Computed values

| Formula | Symmetry | Case | Functional | Remark | Result |
|---|---|---|---|---|---|
| alpha-Al<sub>2</sub>O<sub>3</sub> | No. 167 | point defect Ba<sub>Al</sub> | r²SCAN | - | Bader charge of the Ba atom in charge state -1 1.43 e |
| LuPt<sub>2</sub>Si | No. 62 | r2SCAN-relaxed structure, c < b < a | PBEsol + Boltzmann transport with a constant mean free path | not checked against measurements | transverse orbital magnetoresistance ratio averaged over three axes for field times mean free path of 100 T nm 1.8 %; transverse orbital magnetoresistance ratio averaged over three axes for field times mean free path of 1000 T nm 45 %; longitudinal orbital MR ratio [ρ(B) − ρ(0)]/ρ(0) at Bℓ = 100 T nm, three-axis mean 1.2 %; longitudinal orbital MR ratio [ρ(B) − ρ(0)]/ρ(0) at Bℓ = 1000 T nm, three-axis mean 33 % |
| the gas-phase dissociative ionization e⁻ + GeCl(OH) → GeCl⁺ + OH + 2 e⁻ | - | - | r2SCAN-D4//ωB97X-D3(BJ) | not checked against measurements | thermochemical threshold at 0 K 11.87 eV |
| hydroxylated m-ZrO<sub>2</sub>(-111) surface (4.5 bridging OH/nm²) | - | reaction [C4H9S]* + HfCl4 → Cl* + [C4H9S]HfCl3 at a full inhibitor layer of butanethiol (bound by BuSH + OH* → C4H9S* + H2O; 3.0 per nm²), less one molecule per cell,, cell footprint 1.33 nm² | rev-vdW-DF2//r2SCAN+rVV10 | not checked against measurements | reaction energy to the fully separated products, referenced to the separated reactants 0.54 eV |
| amorphous In-Zn-O with In:Zn = 1:2 | - | metal with a share of the trapped electrons at an O vacancy (charge 0) | LAK on r2SCAN geometries | such values missed their lab check, which had only other elements; a learned potential made the glass; some sites may ionize in a larger cell; some sites aren't minima in HSE06; some sites include a lasting rearrangement of the glass | unsigned ¹¹⁵In QCC (C_Q), avg. of the 3 sites with In–O CN of 5 155 MHz |
| amorphous InGaZnO4 with 6.9 OH per nm² | - | band of the bend of OH bonded to In and Zn (the higher in wavenumber of 2 such; one mode per cell), 1.2 nm² cell | GGA-PBEsol | not checked against measurements; one small patch, and a learned potential made the glass | integrated IR absorption intensity per cell, polarised along the surface normal 1.1 km/mol |
| Ru | No. 194 | impurity-diffusion jump of one rhenium atom into a neighboring ruthenium vacancy, d = 2.64 Å, Δ(x, y, z) = (0.33, 0.67, 0.5) in fractional coordinates | r2SCAN + a wind-force scattering model | this method missed its lab check; its sign is often wrong in transition metals | electromigration wind-force coefficient K, Z*<sub>wind</sub> × ρ, with j parallel to the jump vector (negative = force in the direction of electron flow) 185 micro-ohm cm; wind-force parameter K = Z*<sub>w</sub> ρ for c-axis current (negative when the electron wind pushes the atom along the electron flow) 200 micro-ohm cm; electron-wind coefficient K, wind effective charge times resistivity, for current perpendicular to c (negative for a force along the electron flow) 159 micro-ohm cm |
| single O vacancy in the near-interface region of an amorphous SiO<sub>2</sub>/(-201)-oriented β-Ga<sub>2</sub>O<sub>3</sub> structure | - | interface 1, depth 1.4 Å into a-SiO<sub>2</sub>, 2 silicon neighbors | r²SCAN | one site in one model; shallow levels aren't counted | stable charge with the Fermi level at the VBM of β-Ga2O3 2 e; stable charge with the Fermi level at the CBM of β-Ga2O3 0.00 e |
| amorphous SiO<sub>2</sub> surface with an OH density of 4.1 nm⁻² | - | reaction O-[C6H15Si]* + HfCp(NMe2)3 → O-Hf(C5H5)(NMe2)2* + [C6H15Si]NMe2 (HfCp(NMe2)3 = (cyclopentadienyl)tris(dimethylamido)hafnium) at a full inhibitor layer of butyl(dimethylamino)dimethylsilane (bound by SiMe2(nBu)(NMe2) + H* → SiC6H15* + C2H7N; 2.1 per nm²), less one molecule per cell,, cell footprint 1.45 nm² | optB88-vdW//r2SCAN+rVV10 | not checked against measurements; one patch of a glass that a learned potential made; the separated products may be too high; the slab has a lower form | reaction energy to the fully separated products, referenced to the separated reactants -0.45 eV |
| aqueous-phase reaction of HF with SiH<sub>3</sub>–OSiH<sub>3</sub> (hydrogen silsesquioxane cluster model) that breaks the Si–O bond | - | 3 additional explicit H₂O, etchant at 1 mol L⁻¹, associative reaction path | ωB97M-V/SMD//B3LYP-D4 | this method missed its lab check | reactant-complex free energy at 25 °C, referenced to the free reactants 32.3 kJ/mol; Gibbs energy change from the separated reactants to the first intermediate (adduct) at 25 °C 52.5 kJ/mol; ΔG(IM2) relative to isolated reactants (adduct, T = 25 °C) 22.5 kJ/mol; free energy of the product complex with respect to the isolated reactants at 25 °C 18.4 kJ/mol |
| a-InGaZnO (In:Ga:Zn = 1:1:2) | - | Zn atom (bonded to 4 O; 3.64 Å from the defect) at interstitial H (charge -1; as a hydroxyl; nearest metals Zn at 2.3 Å, In at 2.5 Å, In at 2.8 Å, Zn at 2.8 Å and Ga at 3.1 Å) | LAK on r2SCAN geometries | such values missed their lab check; a learned potential made the glass; it may ionize in a larger cell; metals trap two of the electrons, and in HSE06 such forms are almost never as stable as charge +1; includes a lasting rearrangement of the glass | ⁶⁷Zn quadrupole coupling C_Q (eQV_zz/h) 13.4 MHz |
| surface-bound SiI<sub>3</sub>N(CH<sub>3</sub>)<sub>2</sub> on silicon-terminated Mo<sub>3</sub>Si(110) | - | - | RPBE//rev-vdW-DF2 | the same calculation in rev-vdW-DF2 missed its lab check; an adsorbate has partly split | ΔE<sub>ads</sub> (negative for stable adsorption) 0.38 eV; formation energy against CH<sub>4</sub>(g), NH<sub>3</sub>(g), SiH<sub>4</sub>(g), HI(g) and H<sub>2</sub>(g) 0.59 eV |
| a-HfSiO<sub>4</sub> | - | reaction Hf-O + H2O → Hf-OH + H-O of one molecule with one Hf-O bond, minimum from a search over such bonds | r2SCAN+rVV10 | this method missed its lab check on reaction energies; a learned potential made the glass; the search is unsure in glasses with a metal; the attacked bond doesn't fully break | reaction energy relative to the gas-phase molecule and the pristine glass (negative = exothermic) -1.78 eV |
| bare Co(0001) slab | - | reaction Hf(NMe2)4 → Hf(NMe2)3* + NMe2* (Hf(NMe2)4 = tetrakis(dimethylamido)hafnium) at a full inhibitor layer of acetylacetone (enol) (bound by Hacac → C5H7O2* + ½ H2; 2.7 per nm²), less one molecule per cell,, A = 1.47 nm², P = 10 Pa | transition-state theory on r2SCAN+rVV10 | not checked against measurements; an unconfirmed saddle; the inhibitors move aside, over an unknown barrier; the product can fall back, so it assumes a further step that takes 1 s; with estimated vibrations | log₁₀ of the net reaction rate per surface site (s⁻¹) at 150 °C, side reactions ignored -9.8; log₁₀ of the net reaction rate per surface site (s⁻¹) at 250 °C, side reactions ignored -11.5; log₁₀ of the net reaction rate per surface site (s⁻¹) at 350 °C, side reactions ignored -12.6 |
| Ir single atom on freestanding graphene with a one-hexagon pore whose 6 edge atoms are singly passivated by H | - | - | rev-vdW-DF2 on r2SCAN+rVV10 geometries | the same calculation in r2SCAN+rVV10 missed its lab check | relative energy of the permeation transition state (reference: isolated atom) -2.00 eV; relative energy of the pass-through transition state (zero: adatom on pristine sheet) -0.50 eV |
| the gas-phase dissociative electron attachment e⁻ + Nb(SH) → Nb⁻ + SH | - | - | PBE0-D3(BJ)//ωB97X-D3(BJ) | not checked against measurements; an atom's spin-orbit lowering may be too small | thermochemical threshold at 0 K 3.05 eV |
| Nd-substituted polar orthorhombic HfO<sub>2</sub> with Nd on 18.8% of cation sites and 4.69% of the O sites vacant to compensate it | - | mechanically free, single Hf<sub>26</sub>Nd<sub>6</sub>O<sub>61</sub> SQS, monodomain, long axis as 1, polarization as 3, sign of P taken from the fluorite reference | r2SCAN+rVV10 | not checked against measurements; the polar phase is strongly distorted | elastic modulus C44 78 GPa; elastic modulus C55 71 GPa; elastic modulus C66 91 GPa |
| diamond cubic Si | Fd-3m | Pb on Si's site | r²SCAN | may be far off, from a poor partition | Bader charge of the Pb atom in charge state 0 -0.19 e |
| gas-phase dissociative electron attachment e⁻ + MoOCl(OtBu) → MoCl(OtBu) + O⁻ | - | - | B2GP-PLYP-D3(BJ)//ωB97X-D3(BJ) | not checked against measurements | thermochemical threshold at 0 K 5.59 eV |
| a-InGaZnO (In:Ga:Zn = 5:1:3) | - | Zn atom (neighbours O at 2.02, 2.03, 2.10, 2.16 and 2.42 Å; H at 1.74 Å; nearest metal Zn at 2.98 Å; 1.74 Å from the defect) at interstitial H (charge 0; as H on metal; nearest metals Zn at 1.7 Å, In at 2.7 Å, In at 2.9 Å, Zn at 2.9 Å and In at 3.5 Å) | r²SCAN | a learned potential made the glass; the structure isn't a minimum in HSE06; this form is never the stable one in HSE06 | atomic s spin population ρ<sub>s</sub> in the PAW sphere -0.001 electrons; p-orbital spin population in the atom's PAW sphere 0.014 electrons; on-site d spin population (PAW sphere) 0.069 electrons |
| CH<sub>3</sub>F* dissociation to CH<sub>3</sub>* + F* at the (211) surface of rhodium | - | - | rev-vdW-DF2 | not checked against measurements | reaction energy at infinite separation of the adsorbed species -1.15 eV |
| C<sub>2</sub>H<sub>4</sub>N<sub>4</sub> binding to [In(H<sub>2</sub>O)<sub>6</sub>]³⁺ in water (giving [In(C<sub>2</sub>H<sub>4</sub>N<sub>4</sub>)(H<sub>2</sub>O)<sub>5</sub>]³⁺ + H<sub>2</sub>O) | - | ligand, in any protonation state: 3-amino-1,2,4-triazole | r2SCAN-D4/SMD//B3LYP-D4 with 12 explicit outer waters | the same calculation in ωB97M-V/SMD missed its lab check; the method's mean absolute error on like measurements is 1.9 log units | log10 of the association constant at 25 °C 3.3 |
| BO* → B* + O* on Si-terminated tetragonal WSi<sub>2</sub>(112) | - | - | harmonic transition-state theory on optB88-vdW//rev-vdW-DF2 | the same calculation in rev-vdW-DF2 missed its lab check on barriers; an adsorbed atom has sunk below the surface; the surface itself rearranges; a lower path, on which other bonds change too, may exist; the barrier may be too low, as DFT didn't follow the whole path | log10 of the backward rate constant in site⁻¹ s⁻¹ at 300 °C and unit coverages 1.7 |
| MoO<sub>2</sub>Br<sub>2</sub>(g) + 3 CH<sub>3</sub>OH(g) → Mo(s) + 3 HCHO(g) + 2 HBr(g) + 2 H<sub>2</sub>O(g) | - | - | RPBE//rev-vdW-DF2 | this method missed its lab check, putting depositions too far uphill | reaction energy (electronic) 4.12 eV; reaction free energy at 200 °C with each gas at 1 bar 1.73 eV; reaction free energy at 300 °C with each gas at 1 bar 1.33 eV; reaction free energy at 400 °C with each gas at 1 bar 0.94 eV |
| La3Al11 | Immm | r2SCAN structure, axes a < b < c | HSE | - | average carrier speed at the Fermi level 7.40 ×10⁵ m/s |
| clean NiSi(010) (Pnma setting, b the shortest axis) | - | O atom (bonded to C, and to Si of the surface) of intact adsorbed CF3COOH, at a coverage of 0.89/nm² | RPBE ΔSCF on r2SCAN+rVV10 geometries | its lab check passed, but had no case like this; the thin slab distorts; the surface is metastable, as it has a lower form; at best metastable, as a reacted form is lower | Fermi-referenced O 1s XPS binding energy calibrated to a single measured peak 531.84 eV |
| the gas-phase reaction SeClBr → SeCl + Br | - | - | a collision-limit estimate on CCSD(T)//PBE0-D3(BJ) | not checked against measurements | upper-limit estimate of log10(k<sub>∞</sub> / s⁻¹) at T = 200 °C -6.0; upper-limit estimate of log10(k<sub>∞</sub> / s⁻¹) at T = 300 °C -2.3; upper-limit estimate of log10(k<sub>∞</sub> / s⁻¹) at T = 400 °C 0.3 |
| La:Hf<sub>0.5</sub>Zr<sub>0.5</sub>O<sub>2</sub>, monoclinic P21/c, with La on 6.25% of cation sites, compensating V_O on 1.56% and uncompensated V_O on 3.12% of O sites | - | zero external stress, random alloy modelled by one Hf<sub>15</sub>Zr<sub>15</sub>La<sub>2</sub>O<sub>61</sub> SQS | r2SCAN+rVV10 | not checked against measurements | shortest lattice parameter of the pseudocubic cell 5.114 Å; intermediate pseudocubic lattice constant 5.244 Å; maximum pseudocubic lattice parameter 5.269 Å |
| the gas-phase dissociation SbI3⁺ (rearranged) → SbI2 + I⁺ | - | - | ωB97M-V//ωB97X-D3(BJ) | not checked against measurements | ΔE<sub>diss</sub>(0 K) 3.29 eV |
| reaction TaCpN(CO)* → TaCpN* + CO* on N-terminated ε-TaN(10-11) | - | - | r2SCAN+rVV10//rev-vdW-DF2 | the same calculation in rev-vdW-DF2 missed its lab check | transition-state energy relative to the adsorbed reactant 0.68 eV |
| Ni | Fm-3m | solute Ag on the (111) surface, unreconstructed, with the B step (close-packed, with a triangular microfacet), on the vicinal (332) surface with terraces 11.3 Å wide, one Ag per 7.3 Å of step, with Ag in place of a top-layer Ni atom at the step's foot | GGA-PBEsol | - | μ(Ag) 0.0 Bohr magnetons |
| Y4Co3Ga16 | P4/mmm | r2SCAN structure | HSE06 + Boltzmann transport with a constant mean free path | not checked against measurements | transverse orbital magnetoresistance ratio averaged over three axes for field times mean free path of 100 T nm 2.3 %; transverse orbital magnetoresistance ratio averaged over three axes for field times mean free path of 1000 T nm 74 %; longitudinal orbital MR ratio [ρ(B) − ρ(0)]/ρ(0) at Bℓ = 100 T nm, three-axis mean 1.8 %; longitudinal orbital MR ratio [ρ(B) − ρ(0)]/ρ(0) at Bℓ = 1000 T nm, three-axis mean 34 % |